Calculated properties

* Ba<sub>2</sub>SrC<sub>4</sub>N<sub>2</sub> [P2<sub>1</sub>/c, monoclinic], temperature: 300: DFT-r2SCAN lattice thermal conductivity along the c axis at room temperature (BTE, r2SCAN) 1.38 W/(m·K)
* LaSm<sub>3</sub>O<sub>4</sub>Te<sub>2</sub> [P4mm, tetragonal], temperature: 300: DFT-r2SCAN lattice thermal conductivity along the c axis at room temperature (BTE, r2SCAN) 1.95 W/(m·K), increase in κ<sub>L</sub> from natural abundance to isotopically pure at room temperature in r2SCAN 1.8 %
* Ge13Te10S3 [R3], temperature: 300: r2SCAN+rVV10 lattice thermal conductivity along the c axis at room temperature (BTE, r2SCAN) 0.86 W/(m·K)
* Hf<sub>4</sub>Zr<sub>6</sub>Co<sub>9</sub>AuSn<sub>2</sub>Bi<sub>8</sub> [P-4, tetragonal], temperature: 300: DFT-r2SCAN lattice thermal conductivity along the c axis at room temperature (BTE, r2SCAN) 8.51 W/(m·K)